DFT results

A substitutional Ga dopant in Ru [P6$_3$/mmc] was studied in PBEsol + defect scattering theory, where its residual resistivity in the dilute limit (averaged over directions) equals 7.17 μΩ cm per at.%.

Chlorine displaced off-center from the aluminum lattice site in intermetallic HfAl [Cmcm] was studied in RPBE + defect scattering theory (remark: not checked against measurements), where its residual resistivity in the dilute limit (averaged over directions) equals 25.8 μΩ cm per at.%.

Within r²SCAN + defect scattering theory, a substitutional Ni dopant in Ag [Fm$\bar{3}$m] is found to have a residual resistivity in the dilute limit of 0.644 μΩ cm per at.%.

Interstitial Nb in CoSi2 [Fm-3m] was studied in PBEsol + defect scattering theory (remark: not checked against measurements), where its residual resistivity in the dilute limit equals 9.76 μΩ cm per at.%.

Within LAK + defect scattering theory, off-center B on Pt's site in PtSi [Pnma] (remark: not checked against measurements; the crystal distorts easily, so it may depend on the cell; a host atom left its site as it relaxed) is found to have a residual resistivity in the dilute limit (averaged over directions) of 48.6 μΩ cm per at.%.

Within LAK + defect scattering theory, a Cl dopant on a Rh site in rhodium silicide Rh$_2$Si [Pnma] (Rh site, Wyckoff 4c, nearest neighbor Si, d$_{NN}$ = 2.39 Å) (remark: not checked against measurements; another form has nearly the same energy) is found to have a residual resistivity in the dilute limit (averaged over directions) of 68.3 μΩ cm per at.%.

A Sn dopant on an Al site in intermetallic NiAl [Pm$\bar{3}$m] was studied in LAK + defect scattering theory (remark: not checked against measurements), where its residual resistivity in the dilute limit equals 0.676 μΩ cm per at.%.

Within PBEsol + defect scattering theory, off-center O on Re's site in Re2Al [I4/mmm] (remark: not checked against measurements) is found to have a residual resistivity in the dilute limit (averaged over directions) of 32.6 μΩ cm per at.%.